Calculated properties

AuCoS2 [R-3m], point defect Ni(Co), substitution level 1/7; PBEsol+DMFT; largest long-lived d-shell local moment in the paramagnetic state: 0.352 Bohr magnetons; maximum instantaneous local moment of a d shell: 1.273 Bohr magnetons
rock-salt NTi [Fm-3m]; PBEsol+DMFT; largest long-lived d-shell local moment in the paramagnetic state: 0.092 Bohr magnetons; maximum instantaneous local moment of a d shell: 1.427 Bohr magnetons; quasi-particle mass in units of the bare band mass: 1.185
MnNi9Pt2 [P-3m1], (0001) surface, 6.2 Å thick layer; PBEsol+DMFT; largest long-lived d-shell local moment in the paramagnetic state: 3.836 Bohr magnetons; maximum instantaneous local moment of a d shell: 3.940 Bohr magnetons
FeO2Pt [R-3m], (11-20) surface, 8.3 Å thick layer; PBEsol+DMFT; largest long-lived d-shell local moment in the paramagnetic state: 4.715 Bohr magnetons; maximum instantaneous local moment of a d shell: 4.743 Bohr magnetons
stannite-type CdCu2Se4Sn, point defect Cr(Sn), substitution level 1/4; PBEsol+DMFT; largest long-lived d-shell local moment in the paramagnetic state: 3.242 Bohr magnetons; maximum instantaneous local moment of a d shell: 3.521 Bohr magnetons
sigma-Ni2O7P2; PBEsol+DMFT (remark: not the ground state); largest long-lived d-shell local moment in the paramagnetic state: 1.897 Bohr magnetons; maximum instantaneous local moment of a d shell: 1.924 Bohr magnetons
NbRb3Se3Te [R3m], neutral point defect Nb(i), 32-atom host supercell; PBEsol+DMFT; largest long-lived d-shell local moment in the paramagnetic state: 1.353 Bohr magnetons; maximum instantaneous local moment of a d shell: 2.026 Bohr magnetons
Nb5TaTiV5 [P2/m]; PBEsol+DMFT; largest long-lived d-shell local moment in the paramagnetic state: 0.614 Bohr magnetons; maximum instantaneous local moment of a d shell: 2.021 Bohr magnetons; quasi-particle mass in units of the bare band mass: 1.341
AlCo2Hf2Pt2Zn [P-4m2], point defect Li(Zn), substitution level 1/4; PBEsol+DMFT; largest long-lived d-shell local moment in the paramagnetic state: 0.843 Bohr magnetons; maximum instantaneous local moment of a d shell: 1.545 Bohr magnetons
wolframite-type NbO4Sc [P2/c], (010) surface, 5.7 Å thick layer; PBEsol+DMFT; largest long-lived d-shell local moment in the paramagnetic state: 0.000 Bohr magnetons; maximum instantaneous local moment of a d shell: 1.385 Bohr magnetons
CrNaSe2 [R3m], (11-20) surface, 9.3 Å thick layer; PBEsol+DMFT; largest long-lived d-shell local moment in the paramagnetic state: 3.280 Bohr magnetons; maximum instantaneous local moment of a d shell: 3.491 Bohr magnetons
Au2InTi3 [P4/mmm], neutral point defect In(i), 24-atom host supercell; PBEsol+DMFT; largest long-lived d-shell local moment in the paramagnetic state: 0.503 Bohr magnetons; maximum instantaneous local moment of a d shell: 1.720 Bohr magnetons
Ba2LiO6Ru [Fm-3m]; PBEsol+DMFT; largest long-lived d-shell local moment in the paramagnetic state: 0.464 Bohr magnetons; maximum instantaneous local moment of a d shell: 1.745 Bohr magnetons
NbFeIr2 [P4/mmm], neutral Fe-on-Nb antisite, 32-atom cell; PBEsol+DMFT; largest long-lived d-shell local moment in the paramagnetic state: 2.567 Bohr magnetons; maximum instantaneous local moment of a d shell: 2.818 Bohr magnetons
Ta2W3, film, in (001) orientation,, t_film ≈ 8 Å, surface ∥ parent {100}_cubic, outermost W → Mo; PBEsol+DMFT; largest long-lived d-shell local moment in the paramagnetic state: 0.395 Bohr magnetons; maximum instantaneous local moment of a d shell: 1.878 Bohr magnetons; quasi-particle mass in units of the bare band mass: 1.214
FeNiSe4 [C2/m], point defect Co(Ni), substitution level 1/6; PBEsol+DMFT; largest long-lived d-shell local moment in the paramagnetic state: 1.413 Bohr magnetons; maximum instantaneous local moment of a d shell: 2.086 Bohr magnetons
InNTi2 MAX phase; PBEsol+DMFT; largest long-lived d-shell local moment in the paramagnetic state: 0.108 Bohr magnetons; maximum instantaneous local moment of a d shell: 1.562 Bohr magnetons
YMnCrSi2 [I-4m2], Lu substituting for Y, 1 in 5; PBEsol+DMFT; largest long-lived d-shell local moment in the paramagnetic state: 1.934 Bohr magnetons; maximum instantaneous local moment of a d shell: 2.611 Bohr magnetons
RuIr2Co, (100) film, about 8 Å thick ({110} on the underlying tetragonal axes); PBEsol+DMFT; largest long-lived d-shell local moment in the paramagnetic state: 0.873 Bohr magnetons; maximum instantaneous local moment of a d shell: 1.685 Bohr magnetons; quasi-particle mass in units of the bare band mass: 1.470
MoO5Zr [C2/c], point defect Cl(O) (site 2 of 3), substitution level 1/20; PBEsol+DMFT; largest long-lived d-shell local moment in the paramagnetic state: 0.842 Bohr magnetons; maximum instantaneous local moment of a d shell: 1.663 Bohr magnetons
Ag2Al9FeTi4 [Cm], near configuration; PBEsol+DMFT; largest long-lived d-shell local moment in the paramagnetic state: 2.049 Bohr magnetons; maximum instantaneous local moment of a d shell: 2.432 Bohr magnetons
scheelite-type ScVO4 [I41/a], Pd substituting for V, 1 in 4; PBEsol+DMFT; largest long-lived d-shell local moment in the paramagnetic state: 0.389 Bohr magnetons; maximum instantaneous local moment of a d shell: 1.258 Bohr magnetons
FeGa3Sr2 [P6_3/mmc], point defect Al(Fe), substitution level 1/6; PBEsol+DMFT (remark: not the ground state); largest long-lived d-shell local moment in the paramagnetic state: 1.708 Bohr magnetons; maximum instantaneous local moment of a d shell: 2.269 Bohr magnetons
RhCoNi4Al6 [Pmm2], Zn substituting for Ni (site 4 of 4), 1 in 8; PBEsol+DMFT; largest long-lived d-shell local moment in the paramagnetic state: 0.340 Bohr magnetons; maximum instantaneous local moment of a d shell: 1.346 Bohr magnetons
ZnCrAlS4 [Imma], neutral S vacancy (next to 1 Al, 2 Cr and 1 Zn), 28-atom cell; PBEsol+DMFT; largest long-lived d-shell local moment in the paramagnetic state: 3.334 Bohr magnetons; maximum instantaneous local moment of a d shell: 3.527 Bohr magnetons
HfCoNi4 [F-43m]; PBEsol+DMFT; largest long-lived d-shell local moment in the paramagnetic state: 1.537 Bohr magnetons; maximum instantaneous local moment of a d shell: 1.815 Bohr magnetons
S3SeV3 [Cm]; PBEsol+DMFT; largest long-lived d-shell local moment in the paramagnetic state: 2.244 Bohr magnetons; maximum instantaneous local moment of a d shell: 2.608 Bohr magnetons
L12 FePt3 [Pm-3m], Sc substituting for Pt, 16.7% Sc; PBEsol+DMFT (remark: not the ground state); largest long-lived d-shell local moment in the paramagnetic state: 2.702 Bohr magnetons; maximum instantaneous local moment of a d shell: 2.862 Bohr magnetons
PdTe5 [P2/m]; PBEsol+DMFT; largest long-lived d-shell local moment in the paramagnetic state: 0.034 Bohr magnetons; maximum instantaneous local moment of a d shell: 0.807 Bohr magnetons; quasi-particle mass in units of the bare band mass: 1.010
GeMn3Ta2 [R-3m]; PBEsol+DMFT; largest long-lived d-shell local moment in the paramagnetic state: 1.174 Bohr magnetons; maximum instantaneous local moment of a d shell: 2.286 Bohr magnetons
LaMgNi2P2 [P-3m1], (11-20) surface, 7.9 Å thick layer; PBEsol+DMFT; largest long-lived d-shell local moment in the paramagnetic state: 0.103 Bohr magnetons; maximum instantaneous local moment of a d shell: 0.947 Bohr magnetons; quasi-particle mass in units of the bare band mass: 1.240
Ni7Zn3 [C2/m], (010) surface, 3.6 Å film; PBEsol+DMFT; largest long-lived d-shell local moment in the paramagnetic state: 0.461 Bohr magnetons; maximum instantaneous local moment of a d shell: 1.005 Bohr magnetons; quasi-particle mass in units of the bare band mass: 2.838